{"compound": "WCl6 adsorbed on hydroxylated monoclinic ZrO2(-111), with 4.5 bridging OH per nm²", "system": "coverage 0.75 per nm², intact", "method": "r2SCAN+rVV10", "remark": "at best metastable, as a reacted form is lower in r2SCAN+rVV10; a bond of the surface opens", "surface preparation energy (distortion to the adsorption geometry) [eV]": 4.73, "energy cost of distorting the adsorbate from its free geometry to its adsorbed geometry [eV]": 4.33, "interaction energy of adsorbate and substrate frozen in their adsorbed geometries [eV]": -10.61, "E_c^nl contribution to E_ads [eV]": -0.64}
{"compound": "F adatom on Cl-terminated Si(100)-(2×1) (one Cl per dimer atom)", "system": "at an adsorbate coverage of 0.85 per square nanometre", "method": "r2SCAN+rVV10", "remark": "a bond of the surface opens", "surface preparation energy (distortion to the adsorption geometry) [eV]": 2.27, "interaction energy of adsorbate and substrate frozen in their adsorbed geometries [eV]": -6.06, "E_c^nl contribution to E_ads [eV]": -0.10, "zero-point energy change upon adsorption (ΔZPE) [eV]": 0.06, "top harmonic vibrational wavenumber of the adsorbate [cm-1]": 813}
{"compound": "aniline adsorbed on amorphous HfO2 with 6.7 OH per nm²", "system": "adsorbed as the whole molecule, 0.84 per square nanometre", "method": "r2SCAN+rVV10", "remark": "one small patch, and a learned potential made the glass", "surface preparation energy (distortion to the adsorption geometry) [eV]": 0.38, "energy cost of distorting the adsorbate from its free geometry to its adsorbed geometry [eV]": 0.08, "interaction energy of adsorbate and substrate frozen in their adsorbed geometries [eV]": -1.83, "E_c^nl contribution to E_ads [eV]": -0.57}
{"compound": "SiH₄ on the fluorinated α-Al₂O₃ (0001) face with 5.1 on-top F and 5.1 bridging F per square nanometre", "system": "adsorbed as the whole molecule, 0.73 per square nanometre", "method": "r2SCAN+rVV10", "surface preparation energy (distortion to the adsorption geometry) [eV]": 0.03, "energy cost of distorting the adsorbate from its free geometry to its adsorbed geometry [eV]": 0.01, "interaction energy of adsorbate and substrate frozen in their adsorbed geometries [eV]": -0.37, "E_c^nl contribution to E_ads [eV]": -0.16, "zero-point energy change upon adsorption (ΔZPE) [eV]": 0.06, "top harmonic vibrational wavenumber of the adsorbate [cm-1]": 2266}
{"compound": "MeSH adsorbed on a free monolayer of MoS2", "system": "adsorbed as the whole molecule, 0.72 per square nanometre", "method": "r2SCAN+rVV10", "surface preparation energy (distortion to the adsorption geometry) [eV]": 0.00, "energy cost of distorting the adsorbate from its free geometry to its adsorbed geometry [eV]": 0.00, "interaction energy of adsorbate and substrate frozen in their adsorbed geometries [eV]": -0.27, "E_c^nl contribution to E_ads [eV]": -0.18, "zero-point energy change upon adsorption (ΔZPE) [eV]": 0.02, "top harmonic vibrational wavenumber of the adsorbate [cm-1]": 3136}
{"compound": "Mn2(CO)10 adsorbed on α-cristobalite SiO2(101) with 4.9 single silanols per nm²", "system": "coverage 0.61 per nm², intact", "method": "r2SCAN+rVV10", "surface preparation energy (distortion to the adsorption geometry) [eV]": 0.08, "energy cost of distorting the adsorbate from its free geometry to its adsorbed geometry [eV]": 0.02, "interaction energy of adsorbate and substrate frozen in their adsorbed geometries [eV]": -0.79, "E_c^nl contribution to E_ads [eV]": -0.46}
{"compound": "EtNH2 adsorbed on TiN(111), with a full layer of NH in the places of the next N", "system": "coverage 1.08 per nm², intact", "method": "r2SCAN+rVV10", "remark": "an idealized termination", "surface preparation energy (distortion to the adsorption geometry) [eV]": 0.04, "energy cost of distorting the adsorbate from its free geometry to its adsorbed geometry [eV]": 0.00, "interaction energy of adsorbate and substrate frozen in their adsorbed geometries [eV]": -0.44, "E_c^nl contribution to E_ads [eV]": -0.24}
{"compound": "NH₃ on the 2×1 Ge(100) surface, each dimer half SH- and half H-terminated, with the SH ends all on one side of the row", "system": "adsorbed as the whole molecule, 0.78 per square nanometre", "method": "r2SCAN+rVV10", "surface preparation energy (distortion to the adsorption geometry) [eV]": 0.08, "energy cost of distorting the adsorbate from its free geometry to its adsorbed geometry [eV]": 0.00, "interaction energy of adsorbate and substrate frozen in their adsorbed geometries [eV]": -0.51, "E_c^nl contribution to E_ads [eV]": -0.10, "zero-point energy change upon adsorption (ΔZPE) [eV]": 0.07, "top harmonic vibrational wavenumber of the adsorbate [cm-1]": 3585}